Simulation summary

Compound, Case, Method, Remark, Arrhenius activation energy of the reaction from the adsorbed state at 250 °C [eV], log10(A / s⁻¹) for the reaction from the adsorbed state at 250 °C, log10[k(250 °C)/s⁻¹] for the adsorbed precursor state reacting, log10 of the reverse rate constant in s⁻¹ at 250 °C, log10 of the reaction probability per surface collision at 250 °C
"amorphous SiO2 with a methylated surface, used as a model of SiOCH, having 2.8 Si-CH3 and 1.4 OH per square nanometer", "reaction O-H* + AsH3 → O-AsH2* + H2, in-plane cell area 1.45 nm², pressure of the gas 10 Pa", transition-state theory on r2SCAN+rVV10, this method missed its lab check on sticking probabilities; one patch of a glass that a learned potential made; the slab may have a lower form, 2.52, 11.0, -13.3, -9.1, -25.2